DFT results

[rev-vdW-DF2] the reaction CuH* → Cu* + H* on Al/Cu-terminated η2-CuAl(001) (axes b < c < a): Cu-H distance in the transition state (breaking bond) = 2.65 Å, magnitude of the transition state's imaginary frequency (rigid slab) = 384 cm-1, net Bader charge on the adsorbate in the transition state = -1.04 e, zero-point correction to the forward barrier = -0.06 eV